First-principles data

Q: What does HSE06 give for a Ca atom occupying an Al lattice site in cubic AlGa<sub>3</sub>P<sub>4</sub> [P-43m] (atomically ordered alloy)?
A: The nearest-neighbour Ca–P distance, charge state 0 is 2.66 angstrom, the off-center displacement of Ca (charge state 0) is 0.33 angstrom, the nearest-neighbour Ca–P distance, charge state -1 is 2.64 angstrom and the off-center displacement of Ca (charge state -1) is 0.04 angstrom.